Compound & System & Theory & Remark & Result \\
\hline
HfO$_{2}$($\bar{1}$11) (monoclinic, hydroxylated, 2.3 terminal OH nm⁻² + 2.3 bridging OH nm⁻²) & Sn atom (in C6H18N3Sn; bonded to 3 N, and to 2 O of the surface) of the adsorbed product of the step O-H* + Sn(NMe2)4 → O-Sn(NMe2)3* + HNMe2, coverage 0.76 per nm² & r2SCAN ΔSCF on r2SCAN+rVV10 geometries & not checked against measurements; the product may have lower forms & Sn 3d5/2 binding energy shift with respect to the Sn atom bonded to 4 N in Sn(NMe2)4 vapour -0.10 eV; initial-state part of the Sn 3d5/2 shift (relative to Sn bonded to 4 N in gaseous Sn(NMe2)4) 0.90 eV; final-state (screening) part of the Sn 3d5/2 shift (relative to Sn bonded to 4 N in gaseous Sn(NMe2)4) -1.00 eV \\
pristine tungsten (110) substrate & Sn atom (bonded to 4 W of the surface) of reacted SnCl4 (split into Sn (on W) and 4 × Cl (on W)), coverage 0.88 per nm² & r2SCAN ΔSCF on r2SCAN+rVV10 geometries & not checked against measurements; other products may be lower & E$_{B}$(Sn 3d5/2) + Φ(adsorbate-free surface) − E$_{B}$(Sn 3d5/2 of Sn bonded to 4 Cl in gas-phase SnCl$_{4}$) -6.04 eV; Sn 3d5/2 binding-energy shift excluding final-state relaxation, with the pre-adsorption surface work function added (reference: Sn bonded to 4 Cl in gas-phase SnCl$_{4}$) -2.64 eV; final-state (FS) term of the Sn 3d5/2 CLS (ref. Sn bound to 4 Cl in SnCl$_{4}$ gas, adsorbate-free surface WF added) -3.40 eV \\
α-cristobalite SiO$_{2}$(101) with OSiMe3 and OH coverages of 2.4 and 2.4 nm⁻² & Sn atom (in a molecule with no bond to the surface; bonded to 4 N) of intact adsorbed Sn(NMe2)4, coverage 0.61 per nm² & HSE06 ΔSCF on r2SCAN+rVV10 geometries & not checked against measurements; one of several forms of this termination; at best metastable, as a reacted form is lower & Sn 3d5/2 binding energy shift with respect to the Sn atom bonded to 4 N in Sn(NMe2)4 vapour -0.27 eV \\